Formula; Symmetry; Theory; Remark; Formation enthalpy [eV atom⁻¹]
KSr4; #166; DFT (PBEsol); -; 0.1
Cl2SZn2; #164; PBEsol+D3; -; -1.0
ordered Sn0.5Si0.5SSe; #5; DFT (PBEsol); -; -0.4
ordered Cs0.5Na0.5CdSb; #164; LAK; doubtful: it includes the strain energy of another functional's geometry; -0.5
HfSe6SnZr; #149; DFT-LDA; doubtful: it includes the strain energy of another functional's geometry; -0.9
Al4AuCu3; #123; PET-OMat-S (machine-learned potential); doubtful: it relaxed to a cell whose proportions differ from the given one's by over 8%; -0.2
YPdZn; Cmcm; DFT (r2SCAN); -; -0.8
LiGaH; R-3m; MACE-MPA-0 (machine-learned potential); -; -0.2
In2SbTe; P4/mmm; DFT-LDA; -; -0.2
InLaN3Sc; #44; DFT-LDA; doubtful: it includes the strain energy of another functional's geometry; -1.2
MgNiO2; P4/mmm; r2SCAN+rVV10; -; -2.1
Hf2N5TaW2; #156; DFT (r2SCAN); -; -0.9
Ni2Co3; R-3m; DFT-LDA; doubtful: it includes the strain energy of another functional's geometry; 0.0
MgN4Sc2Zr; #121; mBEEF; -; -1.6
Li2Sr2BrCl5; P1; r2SCAN+rVV10; -; -2.5
AgIn2; #123; optB88-vdW; doubtful: it includes the strain energy of another functional's geometry; 0.0